Simulation summary

Within HSE06 hybrid DFT, Dy9Y6H4O15F11 (Cm) (remark: 4f levels left out) is found to have a calculated fundamental gap including spin–orbit effects of 5.58 eV.